Simulation summary

Q: What does RPBE ΔSCF on r²SCAN+rVV10 geometries give for a C atom (in C6H6N; bonded to N and 2 C) of the adsorbed product of the step aniline → NHPh* + H* (aniline dissociates at a bond to H) on clean Ru(0001) surface (areal coverage of 0.99 per square nanometer) (remark: its lab check passed, but had no case like this; the product may have lower forms)?
A: The C 1s core-level binding energy (CLBE, Fermi-level reference, aligned to one measured peak) is 285.41 eV.

Task: estimate the PBEsol ΔSCF on r²SCAN+rVV10 geometries result for a C atom (in C4H13HfN2; bonded to 3 H and N; one of 4 alike) of the adsorbed product of the step O-Hf(NMe2)3* → O-HfH(NMe2)2* + MeN=CH2 (earlier: Hf(NMe2)4 binds at O-H and loses NMe2 as HNMe2) on surface-hydroxylated m-HfO2(-111) (2.3 OH_t and 2.3 OH_br per nm²) (areal coverage of 0.76 per square nanometer) (remark: its lab check passed, but had no case like this; the product may have lower forms).
Answer: C 1s core-level binding energy (CLBE, from the surface's pre-adsorption vacuum level, aligned to one measured peak) 290.62 eV

Task: estimate the PBEsol ΔSCF on r²SCAN+rVV10 geometries result for a C atom (bonded to O and Co; C-O 1.14 Å, C-Co 1.76 Å; one of 5 alike) of intact adsorbed dicobalt hexacarbonyl tert-butylacetylene on clean amorphous InGaZnO4 surface (areal coverage of 0.86 per square nanometer) (remark: its lab check passed, but had no case like this; one small patch, and a learned potential made the glass; less sure, as electrons probably drifted into a level that the hole pulls down).
Answer: C 1s core-level binding energy (CLBE, from the surface's pre-adsorption vacuum level, aligned to one measured peak) 293.17 eV

Task: estimate the r²SCAN ΔSCF on r²SCAN+rVV10 geometries result for a C atom (bonded to 3 C) of intact adsorbed benzaldehyde on amorphous Al2O3 with 7.2 OH per nm² (coverage 0.90 per nm²) (remark: its lab check passed, but had no case like this; one small patch, and a learned potential made the glass; the surface is metastable, as it has a lower form; less sure, as electrons probably drifted into a level that the hole pulls down).
Answer: C 1s core-level binding energy (CLBE, from the surface's pre-adsorption vacuum level, aligned to one measured peak) 290.91 eV

Task: estimate the r²SCAN ΔSCF on r²SCAN+rVV10 geometries result for a C atom (bonded to 3 H and C; one of 3 alike) of gaseous tert-butanol (tBuOH) (molecule in vacuo).
Answer: carbon 1s ionisation energy referred to the vacuum level and calibrated against one measured line 290.52 eV, C 1s chemical shift referenced to the carbon atom bonded to 4 H in the free CH4 molecule -0.32 eV, initial-state component of the C 1s binding energy shift with respect to C coordinated by 4 H atoms in gaseous CH4 0.29 eV and C 1s BE shift due to final-state effects, referenced to C with 4 bonded H neighbors in CH4 vapor -0.61 eV

Q: What does RPBE ΔSCF on r²SCAN+rVV10 geometries give for a C atom (bonded to 3 H and Ga, and to Ti of the surface; one of 2 alike) of intact adsorbed GaMe3 on clean C54-TiSi2(001) (areal coverage of 0.64 per square nanometer) (remark: its lab check passed, but had no case like this; the thin slab distorts; the surface is metastable, as it has a lower form; at best metastable, as a reacted form is lower)?
A: The C 1s core-level binding energy (CLBE, Fermi-level reference, aligned to one measured peak) is 284.01 eV.

Q: What does r²SCAN ΔSCF on r²SCAN+rVV10 geometries give for a C atom (in C4H4; bonded to H and C, and to 3 W of the surface) of reacted thiophene (split into C4H4 (on W) and S (on W)) on clean W(110) surface (areal coverage of 0.88 per square nanometer) (remark: its lab check passed, but had no case like this; other products may be lower)?
A: The C 1s core-level binding energy (CLBE, Fermi-level reference, aligned to one measured peak) is 283.73 eV.

Q: What does r²SCAN ΔSCF on r²SCAN+rVV10 geometries give for a C atom (in C3H9GeO3; bonded to 3 H and O; one of 3 alike) of reacted Ge(OMe)4 (split into C3H9GeO3 (on Cu) and CH3O (on Cu)) on clean Cu(111) surface (areal coverage of 1.14 per square nanometer) (remark: its lab check passed, but had no case like this; other products may be lower; the hole is probably overscreened in this small cell; a charge-transfer final state, so the main line may lie higher)?
A: The C 1s core-level binding energy (CLBE, Fermi-level reference, aligned to one measured peak) is 286.47 eV.

Q: What does HSE06 ΔSCF on r²SCAN+rVV10 geometries give for a C atom (in a molecule with no bond to the surface; bonded to H, 2 C and Co; one of 5 alike) of intact adsorbed CoCp(CO)2 on α-cristobalite SiO2(101) surface with 4.9 single silanol groups per nm² (areal coverage of 0.61 per square nanometer) (remark: its lab check passed, but had no case like this)?
A: The C 1s core-level binding energy (CLBE, from the surface's pre-adsorption vacuum level, aligned to one measured peak) is 290.92 eV.

Task: estimate the RPBE ΔSCF on r²SCAN+rVV10 geometries result for a C atom (in C4F4; bonded to F and C, and to Ni and Al of the surface) of reacted hexafluorobutadiene (split into 2 × F (on Al) and C4F4 (on Al and Ni)) on pristine NiAl (110) facet (areal coverage of 1.08 per square nanometer) (remark: its lab check passed, but had no case like this; other products may be lower).
Answer: C 1s core-level binding energy (CLBE, Fermi-level reference, aligned to one measured peak) 285.48 eV

Task: estimate the r²SCAN ΔSCF on r²SCAN+rVV10 geometries result for a C atom (bonded to 3 H and N; one of 6 alike) of intact adsorbed Al(NMe2)3 on bare Si(100), with buckled dimers (p(2×2)) (coverage 0.85 per nm²) (remark: its lab check passed, but had no case like this).
Answer: C 1s core-level binding energy (CLBE, from the surface's pre-adsorption vacuum level, aligned to one measured peak) 290.86 eV

Task: estimate the PBEsol ΔSCF on r²SCAN+rVV10 geometries result for a C atom (in C2H6N; bonded to 3 H and N; one of 2 alike) of the adsorbed product of the step Ti(NMe2)4 → Ti(NMe2)3* + NMe2* on clean Mo(110) surface (areal coverage of 0.89 per square nanometer) (remark: its lab check passed, but had no case like this; the product may have lower forms).
Answer: C 1s core-level binding energy (CLBE, Fermi-level reference, aligned to one measured peak) 285.39 eV

Q: What does RPBE ΔSCF on r²SCAN+rVV10 geometries give for a C atom (in C6H18HfN3; bonded to 3 H and N; one of 6 alike) of the adsorbed product of the step N-H* + Hf(NMe2)4 → N-Hf(NMe2)3* + HNMe2 on TiN(111) with a complete NH monolayer at the would-be N positions (areal coverage of 1.08 per square nanometer) (remark: its lab check passed, but had no case like this; an idealized termination; the product may have lower forms; the hole is probably overscreened in this small cell)?
A: The C 1s core-level binding energy (CLBE, Fermi-level reference, aligned to one measured peak) is 285.79 eV.

Task: estimate the RPBE ΔSCF on r²SCAN+rVV10 geometries result for a C atom (in C14H17Ru; bonded to 2 H and 2 C; one of 2 alike) of the adsorbed product of the step Ru(EtCp)2 → C14H17Ru* + H* (Ru(EtCp)2 dissociates at a C-H bond of an ethyl's CH3) on clean Ir(111) surface (areal coverage of 0.98 per square nanometer) (remark: its lab check passed, but had no case like this; the product may have lower forms).
Answer: C 1s core-level binding energy (CLBE, Fermi-level reference, aligned to one measured peak) 284.47 eV

Q: What does HSE06 ΔSCF on r²SCAN+rVV10 geometries give for a C atom (bonded to 3 H and N; one of 6 alike) of gaseous tris(dimethylamido)(methyl)tin (SnMe(NMe2)3) (molecule in vacuo)?
A: The carbon 1s ionisation energy referred to the vacuum level and calibrated against one measured line is 290.86 eV and the C 1s chemical shift referenced to the carbon atom bonded to 4 H in the free CH4 molecule is 0.02 eV.

Task: estimate the PBEsol ΔSCF on r²SCAN+rVV10 geometries result for a C atom (in CH3; bonded to 3 H, and to 3 Co of the surface; one of 2 alike) of reacted InMe3 (split into CH3In (on Co) and 2 × CH3 (on Co)) on bare Co(0001) (coverage 1.19 per nm²) (remark: its lab check passed, but had no case like this; other products may be lower).
Answer: C 1s core-level binding energy (CLBE, Fermi-level reference, aligned to one measured peak) 284.01 eV

Task: estimate the PBEsol ΔSCF on r²SCAN+rVV10 geometries result for a C atom (bonded to H, 2 C and Ru; one of 4 alike) of intact adsorbed tricarbonyl(1,3-cyclohexadiene)ruthenium on pristine RuAl (110) facet (areal coverage of 1.00 per square nanometer) (remark: its lab check passed, but had no case like this).
Answer: C 1s core-level binding energy (CLBE, Fermi-level reference, aligned to one measured peak) 283.98 eV

Task: estimate the r²SCAN ΔSCF on r²SCAN+rVV10 geometries result for a C atom (in C6H18N3Sn; bonded to 3 H and N; one of 6 alike) of reacted Sn(NMe2)4 (split into C6H18N3Sn (on Co and Si) and C2H6N (on Si)) on Si-terminated bare CoSi2(111) surface (outermost trilayer Si-Co-Si) (areal coverage of 0.91 per square nanometer) (remark: its lab check passed, but had no case like this; other products may be lower).
Answer: C 1s core-level binding energy (CLBE, Fermi-level reference, aligned to one measured peak) 285.56 eV

Task: estimate the r²SCAN ΔSCF on r²SCAN+rVV10 geometries result for a C atom (in C9H17N2O3Zr; bonded to H, 2 C and Zr; C-C 1.41 to 1.52 Å, C-Zr 2.50 Å; one of 2 alike) of the adsorbed product of the step O-Zr(C5H5)(NMe2)2* + O3 → O-Zr(NMe2)2(C5H5O3)* (earlier: ZrCp(NMe2)3 binds at O-H and loses NMe2 as HNMe2) on hydroxylated monoclinic ZrO2(-111), with 4.5 bridging OH per nm² (coverage 0.75 per nm²) (remark: its lab check passed, but had no case like this; the product may have lower forms).
Answer: C 1s core-level binding energy (CLBE, from the surface's pre-adsorption vacuum level, aligned to one measured peak) 288.46 eV

Q: What does HSE06 ΔSCF on r²SCAN+rVV10 geometries give for a C atom (in C4H10Ga; bonded to 3 H and C; one of 2 alike) of the adsorbed product of the step O-H* + GaEt3 → O-GaEt2* + C2H6 on hydroxylated wurtzite ZnO(0001) (5.6 bridging OH/nm²) (areal coverage of 0.92 per square nanometer) (remark: its lab check passed, but had no case like this; the slab has an unscreened polarization field; the slab's own field lowers the top's lines by roughly 0.2 eV against the substrate's; the product may have lower forms)?
A: The C 1s core-level binding energy (CLBE, from the surface's pre-adsorption vacuum level, aligned to one measured peak) is 288.10 eV.

Task: estimate the r²SCAN ΔSCF on r²SCAN+rVV10 geometries result for a C atom (in C4H9S; bonded to 2 H and 2 C; one of 2 alike) of reacted BuSH (split into C4H9S (on Rh) and H (on Rh)) on bare Rh(111) (coverage 1.01 per nm²) (remark: its lab check passed, but had no case like this; other products may be lower).
Answer: C 1s core-level binding energy (CLBE, Fermi-level reference, aligned to one measured peak) 284.40 eV

Q: What does HSE06 ΔSCF on r²SCAN+rVV10 geometries give for a C atom (in C4H8O; bonded to 2 H and 2 C; one of 2 alike) of reacted butanal (turned into C4H10NO (with NH2 from the slab, on Si)) on Si3N4(0001) (β phase, NH2: 6.0 nm⁻², NH: 6.0 nm⁻²) (areal coverage of 0.67 per square nanometer) (remark: its lab check passed, but had no case like this; other products may be lower)?
A: The C 1s core-level binding energy (CLBE, from the surface's pre-adsorption vacuum level, aligned to one measured peak) is 289.31 eV.

Task: estimate the PBEsol ΔSCF on r²SCAN+rVV10 geometries result for a C atom (bonded to 3 H and Si; one of 3 alike) of intact adsorbed SiMe3(NMe2) on pristine AlN (10-10) facet (areal coverage of 1.08 per square nanometer) (remark: its lab check passed, but had no case like this; at best metastable, as a reacted form is lower).
Answer: C 1s core-level binding energy (CLBE, from the surface's pre-adsorption vacuum level, aligned to one measured peak) 289.16 eV

Task: estimate the RPBE ΔSCF on r²SCAN+rVV10 geometries result for a C atom (bonded to N and 3 C) of gaseous (tert-butylimido)tris(diethylamido)niobium (Nb(NtBu)(NEt2)3) (molecule in vacuo) (remark: its lab check passed, but lacked some of these elements).
Answer: carbon 1s ionisation energy referred to the vacuum level and calibrated against one measured line 290.75 eV and C 1s chemical shift referenced to the carbon atom bonded to 4 H in the free CH4 molecule -0.09 eV